Calculated properties

PtNiTe2 (space group R3m, No. 160), neutral Pt-site vacancy (V_Pt), referenced to the elemental phases, 28 atoms per supercell, biaxial ε∥ = +1.5% in (0001) | PBE (remark: doubtful: it includes the strain energy of another functional's geometry) | defect formation energy 0.98 eV
alpha-Ga2O3, neutral Ga-site vacancy (V_Ga), Ga-rich environment, 40 atoms per supercell | RPBE (remark: doubtful: it includes the strain energy of another functional's geometry) | defect formation energy 8.97 eV